Simulation summary

## cubic Pd7Ga [Fm-3m], in the unit cell of Pd7Sn
SOGGA results
average DOS within approximately ±0.2 eV of the Fermi level: 1.404 states/eV per atom

## trigonal LiRhTe2 [P-3m1]
TASK results
average DOS within approximately ±0.2 eV of the Fermi level: 0.134 states/eV per atom